According to rVV10, V_Ag (q = 0) (site 3 of 3) in ordered BaAg2Sn0.5Ge1.5 (space group P-4m2, no. 115) (40-atom supercell) has a near-Fermi-level density of states (DOS, window half-width ≈ 0.4 eV) of 0.510 states/eV per atom. At the PBEsol level, Al_Hf (q = 0) in YHfNi2Al4 (space group Amm2, no. 38) (32-atom supercell) shows a near-Fermi-level density of states (DOS, window half-width ≈ 0.4 eV) of 0.378 states/eV per atom. According to MS-B86bl, Y4Ni3PdSi2 (space group Cm, no. 8) has a near-Fermi-level density of states (DOS, window half-width ≈ 0.4 eV) of 0.658 states/eV per atom. According to SOGGA, Y_Lu in LuCuSi (space group P63/mmc, no. 194) (1 out of 8) has a near-Fermi-level density of states (DOS, window half-width ≈ 0.4 eV) of 0.408 states/eV per atom. According to HSE06, Cd_In in Pd2ZnIn (space group P4/mmm, no. 123) (1 out of 8) has a near-Fermi-level density of states (DOS, window half-width ≈ 0.4 eV) of 0.309 states/eV per atom. According to r2SCAN-L, ordered HfTaTe0.5Se0.5 (space group Imma, no. 74) has a near-Fermi-level density of states (DOS, window half-width ≈ 0.4 eV) of 0.584 states/eV per atom. According to r2SCAN+rVV10, Pt_Ni in MoNiCu2 (space group P4mm, no. 99) (1 out of 8) has a near-Fermi-level density of states (DOS, window half-width ≈ 0.4 eV) of 0.634 states/eV per atom. According to r2SCAN, Si_In in hexagonal Ni3In (1 out of 6) has a near-Fermi-level density of states (DOS, window half-width ≈ 0.4 eV) of 0.857 states/eV per atom, a spin polarization near the Fermi level of -36.08 % and a maximum atom-resolved spin moment of 0.256 μ_B. According to PBEsol, OsAl2B2 (space group P4/mbm, no. 127) has a near-Fermi-level density of states (DOS, window half-width ≈ 0.4 eV) of 0.248 states/eV per atom. According to r2SCAN, Bi_Te in Cu3NiTe4 (space group P-43m, no. 215) (1 out of 16) has a near-Fermi-level density of states (DOS, window half-width ≈ 0.4 eV) of 0.697 states/eV per atom. According to optB88-vdW, Ir_i (q = 0) in IrIn2 (space group Fm-3m, no. 225) (24-atom supercell) has a near-Fermi-level density of states (DOS, window half-width ≈ 0.4 eV) of 0.439 states/eV per atom. According to PBEsol, Zr2Zn3 (space group P4/mbm, no. 127) has a near-Fermi-level density of states (DOS, window half-width ≈ 0.4 eV) of 0.511 states/eV per atom. At the PBEsol level, a neutral Zn vacancy in La5Zn2Te (space group I4/mcm) (32-atom cell) shows a near-Fermi-level density of states (DOS, window half-width ≈ 0.4 eV) of 1.254 states/eV per atom. According to PBEsol, GaAl4Se7 (space group Pmn21, no. 31) (remark: doubtful: the average over energy may be far from the value at the Fermi level itself, and can even change the other way) has a near-Fermi-level density of states (DOS, window half-width ≈ 0.4 eV) of 0.226 states/eV per atom. At the HSE06 level, a neutral Ga vacancy (5-fold site) in Ba2InGa3Ge4 (space group P-4m2) (30-atom cell) shows a near-Fermi-level density of states (DOS, window half-width ≈ 0.4 eV) of 0.260 states/eV per atom. According to PBEsol, Cd_Pd in MoSi2-type Ti2Pd (1 out of 9) has a near-Fermi-level density of states (DOS, window half-width ≈ 0.4 eV) of 0.792 states/eV per atom. According to rVV10, Cr_Zr in 1T-ZrTe2 (space group P-3m1, no. 164) (1 out of 9) has a near-Fermi-level density of states (DOS, window half-width ≈ 0.4 eV) of 0.311 states/eV per atom, a spin polarization near the Fermi level of 6.47 %, a net μ_spin per cell of 2.758 μ_B and a maximum atom-resolved spin moment of 2.949 μ_B. According to HSE06, a neutral Al vacancy (site 4 of 4) in Ni3Al8 (space group C2/m) (33-atom cell) has a near-Fermi-level density of states (DOS, window half-width ≈ 0.4 eV) of 0.371 states/eV per atom. At the r2SCAN level, Ta_Ni in B2 NiAl (1 out of 16) shows a near-Fermi-level density of states (DOS, window half-width ≈ 0.4 eV) of 0.514 states/eV per atom. According to LDA, Mg4YAg (space group Pmma, no. 51) has a near-Fermi-level density of states (DOS, window half-width ≈ 0.4 eV) of 0.483 states/eV per atom. At the r2SCAN level, Sc2TeSe (space group P-6m2) shows a near-Fermi-level density of states (DOS, window half-width ≈ 0.4 eV) of 0.712 states/eV per atom. According to optB86b-vdW, La_Ca in rhombohedral CaC6 (1 out of 8) has a near-Fermi-level density of states (DOS, window half-width ≈ 0.4 eV) of 0.212 states/eV per atom. According to PBEsol, Ca2PtPd3Si4 (space group P-4m2) has a near-Fermi-level density of states (DOS, window half-width ≈ 0.4 eV) of 0.461 states/eV per atom. At the r2SCAN level, Zn substituting for In in Ir5In2Sn5 (space group I4mm) (1 in 6) (remark: doubtful: the average over energy may be far from the value at the Fermi level itself, and can even change the other way) shows a near-Fermi-level density of states (DOS, window half-width ≈ 0.4 eV) of 0.379 states/eV per atom. According to PBEsol, Sn substituting for As in Pa3As4 (space group I-43d) (1 in 16) has a near-Fermi-level density of states (DOS, window half-width ≈ 0.4 eV) of 1.625 states/eV per atom. At the r2SCAN+SOC level, Zr5Ni2 (space group P-1, no. 2) shows a near-Fermi-level density of states (DOS, window half-width ≈ 0.4 eV) of 1.064 states/eV per atom. At the HSE06 level, O_i (q = 0) in Mg2YPd3 (space group P4/mmm, no. 123) (24-atom supercell) shows a near-Fermi-level density of states (DOS, window half-width ≈ 0.4 eV) of 0.309 states/eV per atom. At the PBEsol level, V_O (q = 0) (site 2 of 3) in Sc6O5 (space group C2/m, no. 12) (33-atom supercell) shows a near-Fermi-level density of states (DOS, window half-width ≈ 0.4 eV) of 0.507 states/eV per atom. According to PBEsol, a substitutional vanadium impurity at the Mo site in A15 Mo3Pt (space group Pm-3n, no. 223) (1 out of 24) has a near-Fermi-level density of states (DOS, window half-width ≈ 0.4 eV) of 1.000 states/eV per atom. According to r2SCAN+SOC, Ge_Au (q = 0) (site 4 of 7) in Au14CuGe (space group Amm2, no. 38) (32-atom supercell) has a near-Fermi-level density of states (DOS, window half-width ≈ 0.4 eV) of 0.321 states/eV per atom. According to LDA, a neutral B interstitial in Y6Ge2As3Se (space group P-1) (36-atom cell) has a near-Fermi-level density of states (DOS, window half-width ≈ 0.4 eV) of 0.284 states/eV per atom. According to r2SCAN, Ba2Pt3AuGa4 (space group P-4m2, no. 115) has a near-Fermi-level density of states (DOS, window half-width ≈ 0.4 eV) of 0.522 states/eV per atom.